Computed values

We ran HISS on a (100) film of Mg2LaSnGe (about 9 Å thick) and found that its vacuum work function is 3.71 eV.
When the HfNb5C4 (1 0 0) surface [C2/m, monoclinic] (19.9-Å-thick slab) is calculated with HSE06, the vacuum work function is 4.32 eV.
We ran r2SCAN+SOC on the (110) surface of MgAgBi [F-43m] (7.0 Å film) and found that its vacuum work function is 4.13 eV.
We ran PBEsol on the Pt2NiCu3 (1 1 0) surface [C2/m, monoclinic] (10.1-Å-thick slab) and found that its vacuum work function is 4.86 eV.
We ran HSE06 on the Fe2Pt3Ni (1 1 0) surface [P4/mmm, tetragonal] (5.7-Å-thick slab) (remark: doubtful: the run may have ended in a false, metastable or unconverged electronic or spin state) and found that its vacuum work function is 4.72 eV.
We ran HSE06 on a thin film exposing the (010) face of W2Ga2Al7 (ca. 12 Å thick, in the ordered crystal's own setting) and found that its vacuum work function is 3.98 eV.
We ran PBEsol on the (001) surface of Pd8AuIn2 [Immm] (18.0 Å film) and found that its vacuum work function is 4.82 eV.
We ran LDA on the (100) surface of BaMn2C2 [I4/mmm] (8.9 Å film) and found that its vacuum work function is 2.91 eV.